Calculated properties

RuAsP (P2/m), bands: hse06, direction: fastest, kelvin: 300, field: 100, length: 50, screening: 0.0055 by ensemble Monte Carlo (on r2SCAN's valleys corrected by HSE06, with an input set by hand) (remark: with an input chosen by hand) => maximum drift velocity of electrons 0.83 10⁷ cm/s, field at which electrons reach 90% of their maximum velocity 28 kV/cm, fall of the electrons' velocity between the field of its maximum and twice that field 8 %, drift velocity of electrons at 100 kV/cm 0.77 10⁷ cm/s, mean energy of electrons at 100 kV/cm 0.250 eV, mean velocity of electrons over their first 50 nm at 100 kV/cm 1.09 10⁷ cm/s
VMg14CaO16 (P4/mmm) by r2SCAN+U => density 3.68 g/cm³, energy above competing phases 43 meV/atom